{"formula": "amorphous In-Ga-Zn oxide (In:Ga:Zn = 3:2:1)", "case": "In atom (neighbours O at 2.04, 2.13, 2.22, 2.43 and 2.60 Å; H at 1.79 Å; nearest metal Ga at 3.14 Å; 1.79 Å from the defect) at interstitial H (charge -1; as H on metal; nearest metals In at 1.8 Å, Ga at 1.9 Å, Ga at 2.3 Å, In at 2.6 Å and Ga at 3.7 Å)", "xc": "HSE06 ΔSCF on r²SCAN geometries", "remark": "not checked against measurements; a learned potential made the glass; usually not the lowest form at this charge; includes a lasting rearrangement of the glass; without the cell's charged background, about 0.2 eV higher per unit of positive charge", "core-level In 3d binding-energy shift (relative to its element's mean in the defect-free film) [eV]": 0.28}
{"formula": "amorphous Al2O3/amorphous In3GaZn2O8 heterostructure", "case": "In atom (bonded to 4 O at 2.06 to 2.35 Å and 1 C at 2.17 Å; bonded to the added C; 0.8 Å into the amorphous In3GaZn2O8 from the interface) at C on O's site with added H (charge +5; 0.7 Å into the amorphous In3GaZn2O8 from the interface) in a stack", "xc": "PBEsol ΔSCF on HSE06 geometries", "remark": "atoms' shifts narrowly missed their lab check; one small model of the interface; includes a wider rearrangement of the stack; an unsure alignment; atoms move off their sites", "core-level In 3d binding-energy shift (relative to the mean line inside the amorphous In3GaZn2O8 without the defect) [eV]": 0.66, "initial-state part of the In 3d shift (relative to the mean line inside the amorphous In3GaZn2O8 without the defect) [eV]": 0.67, "final-state (screening) part of the In 3d shift (relative to the mean line inside the amorphous In3GaZn2O8 without the defect) [eV]": -0.01}
{"formula": "amorphous indium gallium zinc oxide with an atomic ratio of In:Ga:Zn = 1:3:6", "case": "In atom (with a share of the trapped electrons; neighbours O at 2.06, 2.13 and 2.15 Å; nearest metal In at 2.84 Å; 3.14 Å from the defect) at interstitial H (charge -1; as a hydroxyl; nearest metals Zn at 2.5 Å, Zn at 2.6 Å, In at 2.7 Å, In at 2.8 Å and In at 3.1 Å)", "xc": "LAK ΔSCF on r²SCAN geometries", "remark": "not checked against measurements; a learned potential made the glass; metals trap two of the electrons, and in HSE06 such forms are almost never as stable as charge +1; without the cell's charged background, about 0.2 eV higher per unit of positive charge", "core-level In 3d binding-energy shift (relative to its element's mean in the defect-free film) [eV]": -0.18}
{"formula": "amorphous In-Ga-Zn oxide (In:Ga:Zn = 2:1:1)", "case": "In atom (with a share of the trapped electrons; neighbours O at 2.19, 2.23, 2.25 and 2.26 Å; nearest metal Ga at 2.61 Å; 1.61 Å from the defect) at an O vacancy (charge 0; the missing O was bonded to 1 In and 2 Ga; nearest metals In at 1.6 Å, Ga at 1.7 Å, Ga at 2.2 Å, Zn at 3.4 Å and Zn at 3.5 Å)", "xc": "LAK ΔSCF on r²SCAN geometries", "remark": "not checked against measurements; a learned potential made the glass", "core-level In 3d binding-energy shift (relative to its element's mean in the defect-free film) [eV]": -0.07}